ωB97M-V//PBE0-D3(BJ) gives the gas-phase reaction Zr(NMe2)3(OMe) → Zr(NMe2)2(OMe) + NMe2 (remark: not checked against measurements) a bond dissociation enthalpy at 298 K of 364.6 kJ/mol, a Gibbs energy of reaction at 298 K and 1 bar of 308 kJ/mol, a Gibbs energy of reaction at 500 K and 1 bar of 268 kJ/mol and a Gibbs energy of reaction at 700 K and 1 bar of 229 kJ/mol.
PBE0-D3(BJ) predicts that the gas-phase reaction Zr(OH)2 → Zr(OH) + OH (remark: not checked against measurements; a ground state's spin is unsure) has a bond dissociation enthalpy at 298 K of 531.2 kJ/mol and a reaction entropy at 298 K and 1 bar of 139 J/(mol K).
PBE0-D3(BJ) gives the gas-phase reaction Zn(acac)2(PMe3) → Zn(acac)2 + PMe3 (acac: acetylacetonato) (remark: not checked against measurements) a bond dissociation enthalpy at 298 K of 43.5 kJ/mol and a reaction entropy at 298 K and 1 bar of 133 J/(mol K).
ωB97M-V//PBE0-D3(BJ) predicts that the gas-phase reaction CoCp(CO)(SMe2) → CoCp(CO) + Me2S (remark: this method missed its lab check; unsure, as CCSD(T) disagrees; a ground state's spin is unsure) has a bond dissociation enthalpy at 298 K of 59.9 kJ/mol, a Gibbs energy of reaction at 298 K and 1 bar of 3 kJ/mol, a Gibbs energy of reaction at 500 K and 1 bar of -37 kJ/mol and a Gibbs energy of reaction at 700 K and 1 bar of -76 kJ/mol.